At the r²SCAN-D4//rev-vdW-DF2 level, solid Pd(C8H8F6NO2)2 (C8H8F6NO2 has SMILES COCCN=C(C=C([O-])C(F)(F)F)C(F)(F)F) (molecular crystal, sp. gr. P-1, Z_prim = 2, one ordered configuration of the disordered crystal) (remark: the same calculation in rev-vdW-DF2 missed its lab check on differences between like compounds) shows a sublimation enthalpy at 298 K of 129.5 kJ/mol.